First-principles data

Calculations on aluminum-site arsenic (AsAl) in cubic AlSb (F-43m) (best-case growth conditions for incorporation, μ_As = -0.74 eV and μ_Al = -0.48 eV with the elemental standard states as zero) with r2SCAN+rVV10 with HSE06 band edges (remark: not checked against measurements) yield a defect formation energy at the valence band maximum (q = +2) of 1.12 eV, a defect formation energy at the valence band maximum (q = +1) of 1.33 eV, a defect formation energy at the valence band maximum (q = 0) of 2.02 eV, a defect formation energy at the valence band maximum (q = -1) of 3.87 eV, a defect formation energy at the valence band maximum (q = -2) of 5.65 eV and a formation energy for EF in the middle of the band gap of 2.02 eV. Calculations on beryllium-doped Hf0.5Zr0.5O2, monoclinic P21/c polymorph, 3.12% cation-site substitution, 1.56% of O sites vacant as compensation (in-plane cell vectors of the polar phase's (111) plane scaled by 0% biaxial strain, own orientation of lowest energy, one special quasi-random Zr16Hf15BeO63 cell) with r2SCAN+rVV10 (remark: the monoclinic phase is strongly distorted) yield a mean Bader charge on Be atoms of 1.76 e, a mean Bader charge on Hf atoms of 2.73 e, a mean Bader charge on Zr atoms of 2.69 e and a mean Bader charge on O atoms of -1.36 e. With r2SCAN-D4/SMD//B3LYP-D4, we obtain for the H3PO4-facilitated splitting of the Si–N linkage of Si(NH2)2(OH)-NH2 (a molecular model of silicon nitride) by water in aqueous media (3 additional explicit water molecules, 1 M etchant, associative pathway, not the lowest path found) (remark: this method missed its lab check; ωB97M-V's Si-N barriers are far below those from measured etch rates) a Gibbs free energy barrier at 25 °C (largest rise from the reactants or any preceding minimum) of 35.0 kJ mol⁻¹. With optB88-vdW//r2SCAN+rVV10, we obtain for the reaction C2H3O2* + NH3 → AcOH + NH2* at a full inhibitor layer of acetic acid (bound by AcOH → C2H3O2* + ½ H2; 7.4 per nm²) on W (110), bare (surface cell area 1.48 nm²) (remark: r2SCAN+rVV10 missed its lab check on layers' densities and losses) an activation barrier relative to the adsorbed state of 1.69 eV, an energy of the transition state with respect to the separated reactants of 1.48 eV, a reaction energy from the separated reactants to the adsorbed products of 1.18 eV, an overall energy change of reaction from isolated reactants to isolated products of 1.82 eV, a reaction energy including product desorption, relative to the separated reactants, with the surface annealed of 1.11 eV and a gaseous product desorption energy of 0.64 eV. Calculations on an O atom (bonded to 2 In and 1 Zn; to 3 In and 1 Zn without the defect; 2.30 Å from the defect) at an O vacancy (charge +2; the missing O was bonded to 2 In and 2 Zn; nearest metals Zn at 2.0 Å, In at 2.4 Å, In at 2.4 Å, Zn at 3.0 Å and Ga at 3.4 Å) in amorphous InGaZnO_x (In/Ga/Zn molar ratio 1/1/2) with LAK on r2SCAN geometries (remark: such values missed their lab check; a learned potential made the glass; includes a lasting rearrangement of the glass) yield a NQCC C_Q for ¹⁷O of 5.86 MHz. Calculations on a Mo(CO)3 surface species on tetragonal MoSi2(110) with Mo and Si in the outermost layer with rev-vdW-DF2 yield a minimum adsorbate–surface Mo–Si distance of 2.46 Å, a shortest molybdenum-molybdenum bond from adsorbate to surface of 2.92 Å, a minimum adsorbate–surface C–Mo distance of 1.98 Å, a minimum adsorbate–surface C–Si distance of 2.43 Å, a minimum adsorbate–surface O–Mo distance of 2.42 Å and a maximum Mo–C bond distance in the adsorbate of 2.17 Å. Calculations on an O atom (neighbours Zn at 1.95 Å (which has 5 O), In at 2.04 Å (5 O), In at 2.12 Å (6 O); 2.78 Å from the defect) at an O vacancy (charge 0; the missing O was bonded to 4 In; nearest metals In at 2.2 Å, In at 2.2 Å, In at 2.4 Å, In at 2.4 Å and In at 3.1 Å) in amorphous In-Ga-Zn oxide (In:Ga:Zn = 4:2:3) with HSE06 ΔSCF on r2SCAN geometries (remark: not checked against measurements; a learned potential made the glass) yield an O 1s BE shift vs. mean O BE of the defect-free film of -0.91 eV. Calculations on the molybdenum–iridium neutral-atom pair in isolation (zero of energy at infinitely separated atoms, lowest electronic state obtained) with scalar-relativistic MP2 (remark: not checked against measurements) yield an E_int at R = 0.9 Å of 389.6 eV and an E_int at R = 1 Å of 232.2 eV. Calculations on an O atom (bonded to 2 Ga and 1 Zn; 3.89 Å from the defect) at an O vacancy (charge 0; the missing O was bonded to 3 Ga; nearest metals Ga at 1.4 Å, Ga at 1.7 Å, Ga at 2.1 Å, Ga at 3.5 Å and Ga at 3.5 Å) in amorphous InGaZnO_x (In/Ga/Zn molar ratio 1/3/2) with r2SCAN (remark: not checked against measurements; a learned potential made the glass; with the core hole its sign may differ) yield an initial-state O 1s core-level shift (CLS) from the mean O binding energy in the defect-free film of -0.11 eV and an O 1s BE shift (initial state only, same atom, defective minus pristine) of 0.04 eV. With ωB97M-V/C-PCM//B3LYP-D4 with no outer waters, we obtain for the aqueous equilibrium [AlF5(H2O)]²⁻ + F⁻ ⇌ [AlF6]³⁻ + H2O (remark: the same calculation in ωB97M-V/SMD missed its lab check) a log₁₀ K_bind (25 °C) of 4.1. With r2SCAN, we obtain for a Zn atom (bonded to 5 O at 1.94 to 2.19 Å) in amorphous Ga-Zn oxide (Ga:Zn = 1:1) (defect-free, quenched sample 2) (remark: such values missed their lab check; a learned potential made the glass) a ⁶⁷Zn quadrupole coupling C_Q (eQV_zz/h) of 9.1 MHz and a quadrupolar asymmetry of 0.42. With CCSD(T)//PBE0-D3(BJ), we obtain for the gas-phase reaction HfCl(OH)3 → HfCl(OH)2 + OH (remark: not checked against measurements) a ΔH_diss(298 K) of the bond of 549.3 kJ mol⁻¹. With PBEsol on HSE06 geometries, we obtain for a vacant gallium site (VGa) in zinc blende GaP (charge -2, spin 1/2, about C3v symmetry, nucleus: P with 3 Ga at 2.32 to 2.34 Å, 3.64 Å from the atom with the most spin, mean of 3 alike) (remark: the isotropic part lacks core polarization; in a test radical the isotropic part was over 25% off the all-electron value) a ³¹P Fermi contact hyperfine constant of 62.8 MHz and a ³¹P dipolar HFC A_dip (A∥ = A_iso + 2A_dip) of 13.4 MHz. Calculations on an O atom (bonded to 2 Ga and 1 Zn; 3.79 Å from the defect) at an O vacancy (charge +2; the missing O was bonded to 1 In, 1 Ga and 1 Zn; nearest metals Zn at 2.4 Å, In at 2.5 Å, Ga at 2.7 Å, Zn at 3.0 Å and In at 3.2 Å) in amorphous InGaZnO4 of low density (5.53 g/cm³) with r2SCAN (remark: not checked against measurements; a learned potential made the glass; without the cell's charged background, about 0.2 eV higher per unit of positive charge; with the core hole its sign may differ) yield an initial-state O 1s core-level shift (CLS) from the mean O binding energy in the defect-free film of 0.14 eV and an O 1s BE shift (initial state only, same atom, defective minus pristine) of -0.08 eV. With r2SCAN+rVV10, we obtain for an isolated slab with 5 metal-atom layers built from bulk P21/c ZrO2 in the (110) orientation (bare surfaces) (remark: not checked against measurements) an average cation Bader charge in cation layer 1 (counted from the surface with the higher vacuum level) of 2.58 e, an average cation Bader charge in cation layer 2 (counted from the surface with the higher vacuum level) of 2.66 e, an average cation Bader charge in cation layer 3 (counted from the surface with the higher vacuum level) of 2.67 e, an average cation Bader charge in cation layer 4 (counted from the surface with the higher vacuum level) of 2.65 e and an average cation Bader charge in cation layer 5 (counted from the surface with the higher vacuum level) of 2.60 e. With harmonic transition-state theory on optB88-vdW//rev-vdW-DF2, we obtain for CHCHCHCHC* + O* -> CCHCHCHC* + OH* on Ir (211) (remark: the same calculation in rev-vdW-DF2 missed its lab check on barriers; the barrier may be far too high, as the path may not begin at the reactant's lowest pose) a log₁₀(k1/s⁻¹), forward step, per site with θ = 1 for each adsorbed reactant, T = 200 °C of -0.6, a log₁₀(k1/s⁻¹), forward step, per site with θ = 1 for each adsorbed reactant, T = 300 °C of 1.8, a log₁₀(k1/s⁻¹), forward step, per site with θ = 1 for each adsorbed reactant, T = 400 °C of 3.6 and a log10(k_rev/s⁻¹) at 300 °C, per site at unit coverages of 2.1. Calculations on a slab model of the tetragonal HfO2 (100) surface (P42/nmc, free-standing, 3 cation layers) (indices based on a 3.6 × 3.6 × 5.2 Å unit cell, bare surfaces) with PBEsol on r2SCAN+rVV10 geometries (remark: not checked against measurements; the film left that phase as it relaxed, and what it became depends on the search) yield a surface excess energy per unit area relative to the parent crystal, averaged over both sides of 1.450 J m-2, an energy with respect to the bulk monoclinic (P21/c) phase of 1244.2 meV per cation and an abs. face-to-face vacuum-level offset of 0.00 eV. With transition-state theory on rev-vdW-DF2//r2SCAN+rVV10, we obtain for phenylphosphonic acid adsorbed on OH-terminated amorphous SiO2 (4.1 OH nm⁻²) (surface cell area 1.45 nm²) (remark: not checked against measurements; one patch of a glass that a learned potential made; the slab has a lower form) an activation energy of non-dissociative desorption at 250 °C (Arrhenius) of 1.49 eV, a log10[k_des,mol (s⁻¹)] at 150 °C of 2.1, a log10[k_des,mol (s⁻¹)] at 250 °C of 5.5, a log10[k_des,mol (s⁻¹)] at 350 °C of 7.8 and a log10[k_des,mol (s⁻¹)] at 450 °C of 9.4. With r2SCAN+rVV10, we obtain for a free-standing α-PbO2-type (Pbcn) TiO2(110) slab with 4 cation layers (indices based on a 4.5 × 5.5 × 4.9 Å unit cell, bare surfaces) (remark: not checked against measurements) a cation layer 1–2 spacing (surface layer = 1, avg. of both sides) of 3.468 Å and a cation layer 2–3 spacing (surface layer = 1, avg. of both sides) of 3.457 Å. With rev-vdW-DF2, we obtain for splitting of chemisorbed Ti(CH3)Cl2 into adsorbed Ti(CH3)Cl and a chlorine adatom on Si-terminated C54-type TiSi2(111) (remark: this method puts whole depositions too far uphill; a pose that displaces a surface atom is lower) a ΔEr (each adsorbed species calculated separately) of 0.08 eV. With r2SCAN+rVV10, we obtain for a single Ir adatom on Co(0001) under 3% of biaxial compression (remark: this method missed its lab check on metal adatoms) an energy of adsorption from the free atom (negative for stable adsorption) of -5.694 eV. With r2SCAN-D4//ωB97X-D3(BJ), we obtain for the loss of Cl⁻ from ZrCl(OH)2 on gas-phase electron attachment to leave neutral Zr(OH)2 (remark: not checked against measurements; a ground state's spin is unsure) an Eth (thermochemical, 0 K) of 1.89 eV. With ωB97M-V//ωB97X-D3(BJ), we obtain for gaseous HOB(OH)B(O)OH (remark: not checked against measurements) an adiabatic electron affinity (EA_a) of 2.94 eV. Calculations on the gas-phase dissociative ionization e⁻ + GeCl3(SMe) → GeCl3 + SMe⁺ + 2 e⁻ with r2SCAN-D4//ωB97X-D3(BJ) (remark: not checked against measurements) yield an Eth (thermochemical, 0 K) of 11.96 eV.